* TiMn2Se4 (P1, no. 1): r2SCAN+rVV10 N(E) within ~0.4 eV of E_F 0.355 states/eV per atom, spin polarization around the Fermi energy 70.81 %, largest on-site spin moment 4.429 μB
* Sn2In3CoCa3 (P-62m, no. 189), V_Ca^{0} center, 27 atoms per supercell, pure elements as reference: PET-OMAD-S (machine-learned potential) E_form 1.7 eV
* In2ZnS2Se2 (P1, no. 1), P_S center (site 2 of 2), 1-in-10 replacement: PBEsol M_tot per cell 1 μB, largest on-site spin moment 0.366 μB
* ZnBeGe2As4(100) surface (I-4, no. 82), t_film = 11.0 Å: HSE06 calculated E_gap 1.3 eV
* Sc3GeTe2 (C2/c, no. 15), Ni_Ge center, 1-in-6 replacement: LDA N(E) within ~0.4 eV of E_F 0.431 states/eV per atom
* BeCs4P2(10-10) surface (R-3m, no. 166), t_film = 8.6 Å: PBEsol (remark: doubtful: two programs disagree under PBEsol) calculated E_gap 0.4 eV
* Hg2CdZnS3Se (Pm, no. 6): SevenNet-l3i5 (machine-learned potential) S-wave velocity of the polycrystalline material 1.621 km s⁻¹, Debye temperature Θ_D from the average sound velocity 183.7 K
* Cd2SrBaCs4As4 (I-42m, no. 121): GW (G0W0@HSE06) calculated E_gap 1.3 eV